Simulation summary

N on O's site in amorphous InGaZnO4 (cooled at 3 K/ps) / HSE06 (relaxed in HSE06) (remark: a learned potential made the glass; not checked against measurements, and a related check on crystals missed) / transition energy E(+1/-1), standard deviation over sites: 0.21 eV / transition energy E(+1/0), standard deviation over sites: 0.29 eV / transition energy E(0/-1), standard deviation over sites: 0.32 eV / SD over sites of the (+1/-1) CTL above the VBM: 0.22 eV / SD over sites of the (+1/0) CTL above the VBM: 0.27 eV / SD over sites of the (0/-1) CTL above the VBM: 0.35 eV